- SnSSe, two-dimensional structure, uniaxial strain εyy = +1.5%, y in-plane and ⊥ shortest lattice vector: PBEsol+D3(BJ) (remark: doubtful) electron affinity 5.58 eV
- CaSnO2, two-dimensional structure, biaxial strain ε∥ = -1.6%: DFT (PBE) electron affinity 1.92 eV
- ordered InSe0.5S0.5, two-dimensional structure: DFT (PBEsol) (remark: doubtful) electron affinity 4.54 eV
- BiInBr6, two-dimensional structure, biaxial strain ε∥ = +4.8%: DFT (PBEsol) electron affinity 4.32 eV
- NaBiCl4, sheet, +2% biaxial strain in its plane: DFT (LDA) electron affinity 5.08 eV
- HfPtS2Te2, sheet, +3% uniaxial strain in its plane, at right angles to a shortest lattice vector: DFT (PBEsol) (remark: doubtful) electron affinity 3.87 eV
- Hf4P2Se3OCl2, sheet: HSE06@PBE (remark: doubtful) electron affinity 4.46 eV
- HfSSe, two-dimensional structure: DFT (r2SCAN) electron affinity 4.96 eV
- GeSSe, two-dimensional structure: PBE+rVV10L electron affinity 5.74 eV
- Bi2Te2Se, two-dimensional structure, biaxial strain ε∥ = +2%: DFT (PBE) electron affinity 4.89 eV
- Sc2Te3, two-dimensional structure: hybrid DFT (HSE06) electron affinity 4.47 eV
- ordered W0.5Mo0.5Te2, two-dimensional structure, biaxial strain ε∥ = +2%: PBE0@PBE electron affinity 3.20 eV